With GGA-PBEsol, we obtain for ordered In₀.₅Ga₁.₅AlN₂P [C2, no. 5] (remark: doubtful: it relaxed to a cell whose proportions differ from the given one's by over 8%) a mean atomic volume of 14.5 Å³ per atom.
Calculations on RhPdGa [I4mm, no. 107] with HSE yield a density of states within about 0.2 eV of the Fermi energy of 0.391 states/eV per atom and an average electron speed at the Fermi level of 7.564 10⁵ m/s.
Calculations on the neutral S vacancy (site 2 of 5) in ordered Hf₀.₅Zr₀.₅S₁.₂₅Te₀.₇₅ [P1, no. 1] (24-atom cell, chemical potentials of the pure elements) with rVV10 (remark: doubtful: it relaxed to a cell whose proportions differ from the given one's by over 8%) yield a formation enthalpy of 3.95 eV.
Calculations on CoCuC₈N₁₂ [Cmmm, no. 65] with HSEsol (remark: not the ground state; doubtful: it includes the strain energy of another functional's geometry) yield an energy of mixing ΔE_mix (reference states: CuC₄N₆ and CoC₄N₆, both in space group P42/mnm) of 14.24 meV atom⁻¹.
With HSE, we obtain for FeCuAl [P4/nmm, no. 129] a net magnetic moment μ of 0.86 μB per atom.
With GGA-PBEsol, we obtain for the (110) face of Hf₄C₃N [P4/mmm, no. 123] (slab thickness = 9.2 Å) a work function of 3.52 eV.
Calculations on Sb6S4Te5 [Cm] with PET-MAD-S 1.6+D3(BJ) (machine-learned potential) yield a formation enthalpy of -0.20 eV per atom.
Calculations on the (001) face of Hf₂TiNi₂ [Immm, no. 71] (slab thickness = 4.2 Å) with r²SCAN yield a work function of 3.40 eV.
With LDA, we obtain for the (11-20) face of CdSnS₂ [P6₃mc, no. 186] (slab thickness = 9.9 Å) a theoretical band gap of 1.44 eV.
With HSE, we obtain for YPt₉Ga₂ [P4/mmm, no. 123] a density of states within about 0.4 eV of the Fermi energy of 0.458 states/eV per atom.
With r²SCAN+D3(BJ)-ATM, we obtain for Mg₂Zr₂Ti [I4/mmm, no. 139] a density of states within about 0.2 eV of the Fermi energy of 0.600 states/eV per atom.
Calculations on Sr substituting for Y in Y2HfP3 [P-3m1] (1 in 8) with GGA-PBEsol yield a density of states within about 0.4 eV of the Fermi energy of 0.233 states/eV per atom.